DFT results

crystal; space group; functional; result
orthorhombic Li2CdSi; Pmma, No. 51; r²SCAN; ΔEf -0.18 eV/atom
monoclinic Sr2MgTeO6; C2/m, No. 12; r²SCAN; cell volume per atom 12.4 Å^3/atom